r2SCAN on PBEsol geometries predicts that randomly distributed Ag_Al substitutional defects in CuAl2 (I4/mcm) (2.9 defects per 100 lattice sites, i.e. 4% of the Al sublattice) has a rough proportion of the projected density of states (PDOS) at the Fermi energy due to copper of 53 %, a rough proportion of the projected density of states (PDOS) at the Fermi energy due to aluminum of 43 % and a rough proportion of the projected density of states (PDOS) at the Fermi energy due to silver of 5 %.
r2SCAN on PBEsol geometries predicts that randomly distributed Re_Rh substitutional defects in Rh (Fm-3m) (concentration of 12.0 per 100 host sites) has a rough proportion of the projected density of states (PDOS) at the Fermi energy due to rhodium of 92 % and a rough proportion of the projected density of states (PDOS) at the Fermi energy due to rhenium of 8 %.
r2SCAN on PBEsol geometries predicts that randomly distributed Ga_Si substitutional defects in TiSi2 (Fddd) (11.9 defects per 100 lattice sites, i.e. 18% of the Si sublattice) has a rough proportion of the projected density of states (PDOS) at the Fermi energy due to titanium of 78 %, a rough proportion of the projected density of states (PDOS) at the Fermi energy due to silicon of 13 % and a rough proportion of the projected density of states (PDOS) at the Fermi energy due to gallium of 9 %.